Simulation summary

r²SCAN run on hexagonal zirconium tin nitride Zr₅Sn₃N in No. 193, (101̄1) surface plane, outermost layer half a plane of ZrSn, subsurface ZrSn and Zr finished: azimuthally averaged tensile surface stress = 1.2 N/m
r²SCAN run on orthorhombic Sr-Pd compound Sr₂Pd in No. 62, (001) surface plane, outermost layer Sr, subsurface Pd, Sr and Sr finished: azimuthally averaged tensile surface stress = 0.5 N/m
r²SCAN run on G-phase Nb₆Ni₁₆Si₇, (100) surface plane, outermost layer half a plane of Si, subsurface Nb finished: azimuthally averaged tensile surface stress = 1.6 N/m
r²SCAN run on rhombohedral copper magnesium iron oxide Cu₃MgFe₂O₈ in No. 166, (112̄0) surface plane, outermost layer half a plane of Cu₂O₄, subsurface CuMgFe₂O₄ finished: azimuthally averaged tensile surface stress = 1.1 N/m
r²SCAN run on MgPdSi in P21/c, (010) surface, ending in MgPdSi over MgPdSi finished: azimuthally averaged tensile surface stress = 1.1 N/m
r²SCAN run on rhombohedral Ba₇Al(BO₃)₆ in No. 148, (112̄0) surface plane, outermost layer half a plane of O, subsurface Ba finished: azimuthally averaged tensile surface stress = 0.0 N/m
r²SCAN+rVV10 run on Ba3O in Cmme, (010) surface, ending in half a plane of Ba over Ba and O finished: azimuthally averaged tensile surface stress = 0.0 N/m
r²SCAN run on Ba3Sc2O6 in I4/mmm, (001) surface, ending in O over Ba finished: azimuthally averaged tensile surface stress = 1.2 N/m
r²SCAN+rVV10 run on tetragonal potassium indium telluride KInTe₂ in No. 140, (100) surface plane, outermost layer Te, subsurface KIn finished: azimuthally averaged tensile surface stress = 0.2 N/m
r²SCAN run on orthorhombic La₅V₃O₇Se₆ in No. 59, (001) surface plane, outermost layer Se, subsurface 2 La finished: azimuthally averaged tensile surface stress = 1.0 N/m
r²SCAN run on tetragonal BaTi₂As₂O in No. 123, (001) surface plane, outermost layer half a plane of Ba, subsurface As finished: azimuthally averaged tensile surface stress = -0.3 N/m
r²SCAN run on Cr3S4-type FeTi₂S₄, (001) surface plane, outermost layer S, subsurface Ti finished: azimuthally averaged tensile surface stress = 0.9 N/m
r²SCAN run on orthorhombic Y-Rh-Ga compound YRhGa in No. 62, (001) surface plane, outermost layer Y, subsurface Rh finished: azimuthally averaged tensile surface stress = 1.4 N/m
r²SCAN run on Fe2AlO4 spinel in Fd-3m, (111) surface, ending in half a plane of Fe over 4 O finished: azimuthally averaged tensile surface stress = -3.3 N/m
r²SCAN+U run on orthorhombic calcium manganese oxide Ca₄Mn₂O₇ in No. 64, (001) surface plane, outermost layer O, subsurface Ca₂MnO₂ finished: azimuthally averaged tensile surface stress = 1.7 N/m
r²SCAN run on scheelite-type YVO₄ in No. 88, (101) surface plane, outermost layer Y, subsurface O finished: azimuthally averaged tensile surface stress = -0.1 N/m
r²SCAN run on L12 CoPt₃, (110) surface plane, outermost layer half a plane of CoPt, subsurface 2 Pt finished: azimuthally averaged tensile surface stress = 2.7 N/m
r²SCAN run on triclinic PrMoO₄Br in No. 2, (010) surface plane, outermost layer O, subsurface Br (remark: 4f levels left out) finished: azimuthally averaged tensile surface stress = 0.5 N/m
r²SCAN+U run on trigonal scandium indium tungsten oxide ScInW₂O₈ in No. 164, (011̄2) surface plane, outermost layer O, subsurface O finished: azimuthally averaged tensile surface stress = 0.2 N/m
r²SCAN+U run on monoclinic silver iron vanadium oxide Ag₃FeV₂O₈ in No. 15, (100) surface plane, outermost layer AgO (out of AgVO₂), subsurface VO (out of AgVO₂) and O finished: azimuthally averaged tensile surface stress = 0.3 N/m
r²SCAN run on VCoSi in Pnma, (101) surface, ending in VSi over V finished: azimuthally averaged tensile surface stress = 0.0 N/m
r²SCAN+rVV10 run on monoclinic ordered MgSnAs₁.₅P₀.₅ in No. 5, (001) surface plane, outermost layer half a plane of As, subsurface Mg finished: azimuthally averaged tensile surface stress = 2.1 N/m
r²SCAN run on TaRhP in Pnma, (001) surface, ending in Rh over P finished: azimuthally averaged tensile surface stress = 4.0 N/m
r²SCAN+rVV10 run on cubic ordered Mg₀.₁₂₅Cd₀.₈₇₅Te in No. 216, (110) surface plane, outermost layer half a plane of Cd₄Te₄, subsurface MgCd₃Te₄ finished: azimuthally averaged tensile surface stress = 0.2 N/m